Computed values

Bi2Sr2Ba2O (I4/mmm, #139)
functional: r²SCAN+rVV10
density of states effective mass for electrons: 0.26 m_e
electron effective density of states (Nc) at room temperature: 3.4e+18 cm⁻³
gap to the next-higher conduction band: 0.96 eV
effective mass of a hole (m*h): 0.28 m_e
mh* (DOS): 0.86 m_e
VB effective density of states at room temperature: 2e+19 cm⁻³